DFT results

MgCoO2 (R-3m, #166), at 8 GPa
functional: vdW-DF2
net magnetic moment μ: 0.75 Bohr magnetons per atom

Ti2VMoN4 (Cm, #8)
functional: PET-MAD-S 1.6 (machine-learned potential)
Hill shear modulus: 142.6 GPa
VRH Young's modulus: 366.5 GPa
isotropic Poisson ratio (VRH): 0.285
longitudinal sound speed in the polycrystalline material: 8.506 km s⁻¹
polycrystalline shear wave velocity: 4.662 km s⁻¹
Debye temperature from elastic constants: 732.0 K

NaBi (P4/mmm, #123)
functional: PBE
frequency of the lowest Γ-point optical mode (negative values denote imaginary frequencies): 98.28 cm^-1

K3TaNb2O9 (Cm, #8)
functional: PBE
theoretical electronic band gap: 2.00 eV

K4BiSbO5 (Amm2, #38)
functional: PBE
cell volume per atom: 22.7 A^3/atom

Sc2BN3 (P-3m1, #164)
functional: PW91
cell volume per atom: 9.5 A^3/atom

Ba2SrSn3O9 (P4/mmm, #123)
functional: MACE-MPA-0 (machine-learned potential)
enthalpy of formation: -2.33 eV atom⁻¹

CdMn2ZnTe4 (Cm, #8)
functional: PBEsol
lattice parameter a: 14.61 angstrom
lattice parameter b: 4.436 angstrom
cell length c: 7.715 angstrom
density ρ: 5.383 g/cm³
mean nearest-neighbor separation: 2.682 angstrom
lattice angle β of the conventional cell: 99.99 degrees

wurtzite cadmium sulfide (P63mc, #186), +2% (0001) biaxial strain
functional: PBE
theoretical minimum vertical band gap: 1.022 eV
measured: unstrained CdS (P63mc): band gap 2.42 eV (bulk)

Bi4AsO4I (C2/m)
functional: r²SCAN
enthalpy of formation: -0.91 eV atom⁻¹

Fe2SbTe (P-6m2)
functional: PBEsol
density ρ: 8.908 g/cm³
mean nearest-neighbor separation: 2.532 angstrom
lattice parameter a: 3.967 angstrom
cell length c: 4.939 angstrom
mean distance d_avg of the 8 nearest atoms from the Fe site: 2.569 angstrom

ZrTi4N5 (R-3m, #166), +1.6% biaxial (10-10) strain at constant perpendicular cell length
functional: PET-OMat-S (machine-learned potential)
E(ε) − E(0): 9.629 meV atom⁻¹
average of the two in-plane principal stresses (tension taken as positive): 9.207 GPa

Ca2Ru2N3F3 (Fmm2, #42)
functional: PBE
density of states within about 0.2 eV of the Fermi energy: 0.186 states/eV per atom

ZrSn3S3Se5 (Pm, #6)
functional: PET-OMat-S+D3(BJ) (machine-learned potential)
remark: without LO-TO splitting
highest Γ-point phonon frequency: 313 cm^-1

silver metaphosphate (AgPO3) (Fd-3m, #227)
functional: PW91
remark: doubtful
reciprocal of the direction-averaged inverse hole effective mass: 1.642 m_e

La3LiAu2O6 (C2/m, #12)
functional: MACE-MPA-0 (machine-learned potential)
remark: without LO-TO splitting
highest Γ-point phonon frequency: 597 cm^-1